Calculated properties

1. Ir<sub>2</sub>Rh<sub>9</sub>Fe (P4/mmm): DFT (r2SCAN) ρλ figure of merit along the worst transport axis 11.3 ×10⁻¹⁶ Ω m²
2. Co<sub>2</sub>BaN<sub>2</sub> (I4/mcm): DFT (r2SCAN) ρλ figure of merit along the worst transport axis 178 ×10⁻¹⁶ Ω m²
3. FeMgLa<sub>2</sub>Ca (P4/mmm): DFT (r2SCAN) ρλ figure of merit along the worst transport axis 61.3 ×10⁻¹⁶ Ω m²
4. AlNi<sub>3</sub>Ca<sub>2</sub>As<sub>4</sub> (P-4m2): DFT (r2SCAN) ρλ figure of merit along the worst transport axis 37.5 ×10⁻¹⁶ Ω m²
5. CuAg<sub>2</sub>LaF<sub>8</sub> (P-1): r2SCAN+U ρλ figure of merit along the worst transport axis 198 ×10⁻¹⁶ Ω m², transport spin polarization P<sub>t</sub> 100 %
6. Ni<sub>9</sub>V<sub>2</sub>Sc (P4/mmm): DFT (r2SCAN) ρλ figure of merit along the worst transport axis 48.8 ×10⁻¹⁶ Ω m²
7. PtCoLa<sub>2</sub>Ge<sub>4</sub> (Amm2): DFT (r2SCAN) ρλ figure of merit along the worst transport axis 64.7 ×10⁻¹⁶ Ω m²
8. BaPtAs2 (Cmcm): DFT (r2SCAN) ρλ figure of merit along the worst transport axis 56.2 ×10⁻¹⁶ Ω m²
9. PtNi (P-1): DFT (r2SCAN) ρλ figure of merit along the worst transport axis 12.4 ×10⁻¹⁶ Ω m², transport spin polarization P<sub>t</sub> 44 %
10. Ir<sub>3</sub>Zr<sub>2</sub>Mg<sub>2</sub> (R-3m): DFT (r2SCAN) ρλ figure of merit along the worst transport axis 21.2 ×10⁻¹⁶ Ω m²
11. Mo<sub>3</sub>W<sub>2</sub>Nb (Cmmm): DFT (r2SCAN) ρλ figure of merit along the worst transport axis 10.3 ×10⁻¹⁶ Ω m²
12. Ca3Sc2HfAs6 (C2/m): DFT (r2SCAN) ρλ figure of merit along the worst transport axis 44.2 ×10⁻¹⁶ Ω m²
13. Ir<sub>2</sub>La<sub>3</sub>Ca (Ibam): DFT (r2SCAN) ρλ figure of merit along the worst transport axis 38.9 ×10⁻¹⁶ Ω m²
14. Ta3Fe2Ru (P4/mmm): DFT (r2SCAN) ρλ figure of merit along the worst transport axis 25.2 ×10⁻¹⁶ Ω m², transport spin polarization P<sub>t</sub> 32 %
15. Nb5Ga4 (P63/mcm): DFT (r2SCAN) ρλ figure of merit along the worst transport axis 28.4 ×10⁻¹⁶ Ω m²
16. MgAlGe (Pnma): DFT (r2SCAN) ρλ figure of merit along the worst transport axis 44.7 ×10⁻¹⁶ Ω m²
17. BiHfSe (P3m1): r2SCAN+rVV10 ρλ figure of merit along the worst transport axis 211 ×10⁻¹⁶ Ω m²
18. NiCo<sub>3</sub> (P6<sub>3</sub>/mmc): DFT (r2SCAN) ρλ figure of merit along the worst transport axis 11.0 ×10⁻¹⁶ Ω m², transport spin polarization P<sub>t</sub> 77 %
19. InZnAgTi (P4mm): DFT (r2SCAN) ρλ figure of merit along the worst transport axis 33.7 ×10⁻¹⁶ Ω m²
20. Co<sub>2</sub>CaB<sub>2</sub>N (I4/mmm): DFT (r2SCAN) ρλ figure of merit along the worst transport axis 47.0 ×10⁻¹⁶ Ω m²
21. ZnMg<sub>3</sub>Ba (P6<sub>3</sub>/mmc): DFT (r2SCAN) ρλ figure of merit along the worst transport axis 19.3 ×10⁻¹⁶ Ω m²
22. AgIr<sub>3</sub>Sc<sub>4</sub> (R-3m): DFT (r2SCAN) ρλ figure of merit along the worst transport axis 12.7 ×10⁻¹⁶ Ω m²
23. Pt<sub>9</sub>CoTi<sub>2</sub> (P4/mmm): DFT (r2SCAN) ρλ figure of merit along the worst transport axis 18.7 ×10⁻¹⁶ Ω m²
24. FeLa<sub>4</sub> (Fdd2): DFT (r2SCAN) ρλ figure of merit along the worst transport axis 42.4 ×10⁻¹⁶ Ω m², transport spin polarization P<sub>t</sub> 28 %